DFT results

- O₂Y (space group C2/m, #12): DFT (r2SCAN) E_f -3.24 eV per atom